| compound | space group | case | method | remark | result |
|---|---|---|---|---|---|
| cubic rhodium monosilicide | P213 | interstitial carbon atom adjacent to a vacant rhodium site, in a hole beside the vacant site | GGA-PBEsol | not checked against measurements | E_f − E_f,min for C sites, Rh-rich limit bounded by zero native defect formation energy 2.80 eV; E_f − E_f,min for C sites, Si-rich limit bounded by zero native defect formation energy 0.00 eV; defect formation energy relative to the lowest-energy C site, with chemical potentials halfway between their extremes 0.79 eV |
| orthorhombic hafnium monosilicide | Pnma | interstitial carbon atom adjacent to a vacant hafnium site | GGA-PBEsol | not checked against measurements | E_f − E_f,min for C sites, Hf-rich limit bounded by zero native defect formation energy 6.29 eV; E_f − E_f,min for C sites, Si-rich limit bounded by zero native defect formation energy 0.43 eV; defect formation energy relative to the lowest-energy C site, with chemical potentials halfway between their extremes 2.51 eV |
| CaSi2 | R-3m | rearranged defect that began as C on Ca's site | GGA-PBEsol | not checked against measurements; a host atom left its site as it relaxed | E_f − E_f,min for C sites, Ca-rich limit bounded by zero native defect formation energy 4.55 eV; E_f − E_f,min for C sites, Si-rich limit bounded by zero native defect formation energy 0.35 eV; defect formation energy relative to the lowest-energy C site, with chemical potentials halfway between their extremes 2.45 eV |
| cubic LaAl2 | Fd-3m | interstitial carbon atom adjacent to a vacant aluminum site | RPBE | not checked against measurements; probably only metastable against splitting into two defects | E_f − E_f,min for C sites, Al-rich limit bounded by zero native defect formation energy 2.28 eV; E_f − E_f,min for C sites, La-rich limit bounded by zero native defect formation energy 0.79 eV; defect formation energy relative to the lowest-energy C site, with chemical potentials halfway between their extremes 1.37 eV |
| trigonal Al3Pd2 | P-3m1 | C at a vacancy of Pd near Pd on Al's site, replacing one 2d Al atom | RPBE | not checked against measurements; a lower pair with a displaced host atom isn't counted | E_f − E_f,min for C sites, Pd-rich limit bounded by zero native defect formation energy 0.88 eV; E_f − E_f,min for C sites, Al-rich limit bounded by zero native defect formation energy 2.30 eV; defect formation energy relative to the lowest-energy C site, with chemical potentials halfway between their extremes 1.57 eV |